r2SCAN predicts that AsHf2N2 (01-14) (space group P-3m1, trigonal) has an E_surf of 1.1 J/m^2.